DFT results

DFT (PBEsol) predicts that non-centrosymmetric orthorhombic Pca21 ZrO₂ co-substituted with N on 1.56% of the anion positions and Cl on 1.56% of the anion positions (stress-free, Zr32O62NCl cell, single domain, axis 1 the long one and 3 along the polarization as counted from fluorite) (remark: not checked against measurements) has a piezoelectric tensor component e33 of -1.54 C/m2, a piezoelectric tensor component e31 of -1.61 C/m2, a piezoelectric tensor component e32 of -1.82 C/m2, a piezoelectric tensor component e15 of -0.28 C/m2 and a piezoelectric tensor component e24 of 0.74 C/m2.
r²SCAN+rVV10 gives wurtzite GaN with Ca on 16.7% of the cation sites and Zr on 16.7% of the cation sites ((0001) film at 0% biaxial strain, one quasi-random Ga32Ca8Zr8N48 cell, single domain) (remark: not checked against measurements) a piezoelectric tensor component e33 of 1.50 C/m2, a piezoelectric tensor component e31 of -0.61 C/m2, a piezoelectric tensor component e15 of -0.31 C/m2 and a thin-film piezoelectric stress constant e31,f (clamped) of -1.40 C/m2.
DFT (PBEsol) gives polar orthorhombic (Pca21) ZrO2 with Sc on 12.5% of the cation sites and compensating vacancies on 3.12% of the O sites ((001) film at -2% biaxial strain, one quasi-random Zr28Sc4O62 cell, single domain, axis 1 the long one and 3 along the polarization as counted from fluorite) (remark: not checked against measurements; the polar phase is strongly distorted) a piezoelectric tensor component e33 of 1.98 C/m2, a piezoelectric tensor component e31 of 4.10 C/m2, a piezoelectric tensor component e32 of -2.15 C/m2, a piezoelectric tensor component e15 of 0.52 C/m2 and a piezoelectric tensor component e24 of 1.33 C/m2.
DFT-LDA gives wurtzite-type ZnO with calcium substituted on 25% of the cation sites ((0001) film at +2% biaxial strain, one quasi-random Zn36Ca12O48 cell, single domain) (remark: not checked against measurements) a piezoelectric tensor component e33 of 2.00 C/m2, a piezoelectric tensor component e31 of -0.54 C/m2, a piezoelectric tensor component e15 of -0.35 C/m2 and a thin-film piezoelectric stress constant e31,f (clamped) of -2.08 C/m2.
r²SCAN+rVV10 predicts that wurtzite ZnO with Na on 8.33% of the cation sites and B on 8.33% of the cation sites (stress-free, one quasi-random Zn40Na4B4O48 cell, single domain) (remark: not checked against measurements) has a piezoelectric tensor component e33 of 1.49 C/m2, a piezoelectric tensor component e31 of -0.44 C/m2, a piezoelectric tensor component e15 of -0.47 C/m2 and a thin-film piezoelectric stress constant e31,f (clamped) of -1.23 C/m2.
hybrid DFT (HSE06) predicts that Na/B co-substituted wurtzite ZnO with cation-site fractions of 16.7% Na and 16.7% B (stress-free, one quasi-random Zn32Na8B8O48 cell, single domain) (remark: not checked against measurements) has a piezoelectric tensor component e33 of 1.15 C/m2, a piezoelectric tensor component e31 of -0.17 C/m2, a piezoelectric tensor component e15 of -0.27 C/m2 and a thin-film piezoelectric stress constant e31,f (clamped) of -0.63 C/m2.
DFT (r2SCAN) predicts that Pca2₁ ZrO₂ with Ge on 6.25% and Ti on 6.25% of the cation sites (stress-free, one quasi-random Zr28Ge2Ti2O64 cell, single domain, axis 1 the long one and 3 along the polarization as counted from fluorite) (remark: not checked against measurements; the polar phase is strongly distorted) has a piezoelectric tensor component e33 of -2.00 C/m2, a piezoelectric tensor component e31 of -2.09 C/m2, a piezoelectric tensor component e32 of -1.52 C/m2, a piezoelectric tensor component e15 of -0.34 C/m2 and a piezoelectric tensor component e24 of 1.01 C/m2.
r²SCAN+rVV10 gives non-centrosymmetric orthorhombic Pca21 HfO₂ co-substituted with N on 3.12% of the anion positions and H on 3.12% of the anion positions (stress-free, Hf32O60N2H2 cell, single domain, axis 1 the long one and 3 along the polarization as counted from fluorite) (remark: not checked against measurements) a piezoelectric tensor component e33 of -1.08 C/m2, a piezoelectric tensor component e31 of -1.42 C/m2, a piezoelectric tensor component e32 of -1.35 C/m2, a piezoelectric tensor component e15 of -0.23 C/m2 and a piezoelectric tensor component e24 of 0.56 C/m2.
hybrid DFT (HSE06) gives wurtzite-type Zn₀.₆₇Mg₀.₃₃O with strontium substituted on 16.7% of the cation sites (stress-free, one quasi-random Zn24Mg16Sr8O48 cell, single domain) (remark: not checked against measurements) a piezoelectric tensor component e33 of 1.48 C/m2, a piezoelectric tensor component e31 of -0.46 C/m2, a piezoelectric tensor component e15 of -0.46 C/m2 and a thin-film piezoelectric stress constant e31,f (clamped) of -1.29 C/m2.
DFT (r2SCAN) gives Sr/Si co-substituted wurtzite GaN with cation-site fractions of 25% Sr and 25% Si (stress-free, one quasi-random Ga24Sr12Si12N48 cell, single domain) (remark: not checked against measurements; functionals disagree widely) a piezoelectric tensor component e33 of -0.50 C/m2.
DFT (PBEsol) gives polar orthorhombic (Pca21) HfO₂ with Ag on 6.25% of the cation sites and compensating vacancies on 4.69% of the O sites (stress-free, one quasi-random Hf30Ag2O61 cell, single domain, axis 1 the long one and 3 along the polarization as counted from fluorite) (remark: not checked against measurements) a piezoelectric tensor component e33 of -0.76 C/m2, a piezoelectric tensor component e31 of -0.23 C/m2, a piezoelectric tensor component e32 of -1.22 C/m2, a piezoelectric tensor component e15 of 0.21 C/m2 and a piezoelectric tensor component e24 of 0.80 C/m2.
r²SCAN+rVV10 predicts that polar orthorhombic (Pca21) HfO₂ with Tb on 6.25% of the cation sites and compensating vacancies on 1.56% of the O sites (stress-free, one quasi-random Hf30Tb2O63 cell, single domain, axis 1 the long one and 3 along the polarization as counted from fluorite) (remark: not checked against measurements) has a piezoelectric tensor component e33 of -1.40 C/m2, a piezoelectric tensor component e31 of -1.39 C/m2, a piezoelectric tensor component e32 of -1.44 C/m2, a piezoelectric tensor component e15 of -0.20 C/m2 and a piezoelectric tensor component e24 of 0.60 C/m2.